First-principles data

Task: estimate the AM05 result for Cu₃AsSe₂S₂ (space group No. 35).
Answer: density of electronic states g(E) within roughly 0.4 eV on either side of the Fermi level 0.441 states/eV per atom

Task: estimate the AM05 result for LaYSbBi (space group No. 8).
Answer: density of electronic states g(E) within roughly 0.4 eV on either side of the Fermi level 0.190 states/eV per atom

Q: What does DFT (PBEsol) give for TaAlB (space group Cmcm) (remark: doubtful: it relaxed to a cell whose proportions differ from the given one's by over 8%)?
A: The density of electronic states g(E) within roughly 0.4 eV on either side of the Fermi level is 0.355 states/eV per atom.

Q: What does DFT (PBEsol) give for ScCo3B2 (space group P6/mmm)?
A: The density of electronic states g(E) within roughly 0.4 eV on either side of the Fermi level is 0.621 states/eV per atom and the highest Gamma-point phonon wavenumber of the calculated cell is 727.1 cm⁻¹.

Q: What does DFT (PBEsol) give for the titanium tantalum molybdenum germanide Ti₆TaMoGe₄ (space group No. 12)?
A: The density of electronic states g(E) within roughly 0.4 eV on either side of the Fermi level is 0.715 states/eV per atom, the Voigt–Reuss–Hill shear modulus is 65.64 GPa, the Hill Young's modulus EH is 172.6 GPa, the highest Gamma-point phonon wavenumber of the calculated cell is 321.4 cm⁻¹, the mixing energy relative to Ti₃MoGe₂ and Ti₃TaGe₂ in the Cmmm structure is 2.325 meV atom⁻¹ and the VRH Poisson's ratio is 0.315.

Q: What does LDA (VWN) give for BaRh₂GeAs (space group No. 42)?
A: The density of electronic states g(E) within roughly 0.4 eV on either side of the Fermi level is 0.514 states/eV per atom.

Task: estimate the DFT (PBEsol) result for D022 VAl3 (space group I4/mmm).
Answer: density of electronic states g(E) within roughly 0.4 eV on either side of the Fermi level 0.291 states/eV per atom

Task: estimate the DFT (LDA) result for BaIr2As2 (space group I4/mmm).
Answer: density of electronic states g(E) within roughly 0.4 eV on either side of the Fermi level 0.500 states/eV per atom

Task: estimate the rev-vdW-DF2 result for AgCuAl4 (space group P4/mcc) (on the lattice of IrCuAl4).
Answer: density of electronic states g(E) within roughly 0.4 eV on either side of the Fermi level 0.351 states/eV per atom

Task: estimate the MS2 result for AgMg5 (space group P-62m).
Answer: density of electronic states g(E) within roughly 0.4 eV on either side of the Fermi level 0.296 states/eV per atom

Task: estimate the PBEsol+D3(BJ) result for the lutetium indium tin oxide Lu₂InSn₃O₆ (space group No. 12) (-3% biaxial strain in the (010) plane).
Answer: density of electronic states g(E) within roughly 0.4 eV on either side of the Fermi level 0.133 states/eV per atom

Task: estimate the HSE06+D3(BJ) result for Sn4Se3S3 (space group P2/m).
Answer: density of electronic states g(E) within roughly 0.4 eV on either side of the Fermi level 0.280 states/eV per atom and mixing energy relative to Sn₂Se₃ and Sn₂S₃ in the R-3m structure 7.880 meV atom⁻¹

Q: What does PBEsol+SOC give for the Fe-Pt-Ni-Pd compound Fe₆Pt₄NiPd (space group No. 139)?
A: The density of electronic states g(E) within roughly 0.4 eV on either side of the Fermi level is 0.832 states/eV per atom, the max. atomic spin moment ms is 2.882 μB and the max. abs. orbital moment on a single atom is 0.067 μB.

Task: estimate the DFT (PBEsol) result for Pt4AgTi5 (space group Pmmm).
Answer: density of electronic states g(E) within roughly 0.4 eV on either side of the Fermi level 1.004 states/eV per atom, Voigt–Reuss–Hill shear modulus 82.87 GPa, Hill Young's modulus EH 217.8 GPa, highest Gamma-point phonon wavenumber of the calculated cell 286.2 cm⁻¹, VRH Poisson's ratio 0.314 and isotropic aggregate VP 4.978 km s⁻¹

Task: estimate the r2SCAN+rVV10 result for Sn₄SiGe₅ (space group No. 44).
Answer: density of electronic states g(E) within roughly 0.4 eV on either side of the Fermi level 0.073 states/eV per atom and mixing energy relative to Sn₂Si₃ and Sn₂Ge₃ in the Imm2 structure -0.902 meV atom⁻¹

Q: What does hybrid DFT (HSE06) give for Co2Sn3Pb (space group Fmm2)?
A: The density of electronic states g(E) within roughly 0.4 eV on either side of the Fermi level is 0.366 states/eV per atom and the highest Gamma-point phonon wavenumber of the calculated cell is 215.1 cm⁻¹.

Task: estimate the r2SCAN+rVV10 result for SrNi2Zn2 (space group Fmmm).
Answer: density of electronic states g(E) within roughly 0.4 eV on either side of the Fermi level 0.490 states/eV per atom

Q: What does hybrid DFT (HSE06) give for the Ti-Nb-Fe-Pd compound TiNb₂Fe₂Pd (space group No. 107)?
A: The density of electronic states g(E) within roughly 0.4 eV on either side of the Fermi level is 0.489 states/eV per atom.

Task: estimate the SOGGA11 result for the zirconium selenide ZrSe (space group No. 129) (remark: doubtful: it relaxed to a cell whose proportions differ from the given one's by over 8%).
Answer: density of electronic states g(E) within roughly 0.4 eV on either side of the Fermi level 0.646 states/eV per atom

Task: estimate the DFT (PBEsol) result for the cadmium tin sulfide Cd₂SnS₃ (space group No. 71).
Answer: density of electronic states g(E) within roughly 0.4 eV on either side of the Fermi level 0.127 states/eV per atom, Voigt–Reuss–Hill shear modulus 32.02 GPa, Hill Young's modulus EH 83.77 GPa, highest Gamma-point phonon wavenumber of the calculated cell 243.9 cm⁻¹, VRH Poisson's ratio 0.308 and isotropic aggregate VP 4.460 km s⁻¹

Q: What does DFT (r2SCAN) give for V3Ta2TiC6 (space group P4mm)?
A: The density of electronic states g(E) within roughly 0.4 eV on either side of the Fermi level is 0.464 states/eV per atom.

Task: estimate the HISS+SOC result for the tantalum zirconium vanadium nitride TaZrVN₃ (space group No. 143) (on the lattice of TaNbVN3).
Answer: density of electronic states g(E) within roughly 0.4 eV on either side of the Fermi level 0.211 states/eV per atom

Task: estimate the DFT (r2SCAN) result for Ca2MnAg3Ge4 (space group C222).
Answer: density of electronic states g(E) within roughly 0.4 eV on either side of the Fermi level 0.321 states/eV per atom, spin polarization P close to the Fermi level -1.01 %, max. atomic spin moment ms 3.927 μB and mixing energy relative to CaAg₂Ge₂ and CaMn₂Ge₂ in the I4/mmm structure -10.24 meV atom⁻¹

Q: What does r2SCAN+D3(BJ)-ATM give for the Ta-Au compound TaAu₂ (space group No. 11)?
A: The density of electronic states g(E) within roughly 0.4 eV on either side of the Fermi level is 0.527 states/eV per atom.